Computed values

[r2SCAN] CeZn5 (P6/mmm): density = 7.41 g/cm³, energy above competing phases = -7 meV/atom, cohesive energy = 2.21 eV/atom, states at Fermi level = 0.40 per eV per atom
[r2SCAN] rhombohedral Nb5Al4C5N4 (R3m): volume = 11 Å³/atom
[r²SCAN+D4] cinnabar-type mercury telluride: mass that the first step takes up as O2 = 9.7 %
[r2SCAN] triclinic hafnium tantalum oxide (Hf4Ta2O13) (P-1): density = 10.62 g/cm³, energy above competing phases = 12 meV/atom, cohesive energy = 7.65 eV/atom
[HSE06] orthorhombic lithium chromium oxide (Li2CrO3) (Immm): magnetic moment = 0.3 μB/atom
[r²SCAN+rVV10] tetragonal (NH4)2CoCl6 (I4/m): formation energy = -0.7 eV/atom
[r²SCANh] rhombohedral Pb2MgTeO6 (R3): calculated band gap = 4.1 eV
[r²SCAN+rVV10] tetragonal rubidium titanium fluoride (RbTiF5) (I4/mmm): volume = 17 Å³/atom
[r²SCAN+D4] trigonal HfBBi (P-3m1): magnetic moment = 0.0 μB/atom
[r2SCAN] cubic Hf2RuPt intermetallic (Fm-3m): volume = 18 Å³/atom
[PBE] Fe2O(PO4)F (Cc): magnetic moment = 0.0 μB/atom
[RPBE against the same structure] ZrPd2Zn (Fm-3m), compare: structure: energy in RPBE above the lower structure in its try's report = 26 meV per atom